Task: estimate the r2SCAN result for a SrAgCu(112̄0) slab (space group P6̄m2) (11.2 Å thin film).
Answer: E_surf 0.8 J m⁻²

Q: What does r2SCAN+D3(BJ)-ATM give for N substituting for S (site 1 of 5) in Cd2Zn5S5Te2 (space group R3m) (1 in 15) (remark: doubtful: the moment doesn't fit the electron count, so bands are partly filled on this k-mesh)?
A: The total spin moment m_s of the cell is 0.539 μ_B and the largest atomic spin magnetic moment is 0.053 μ_B.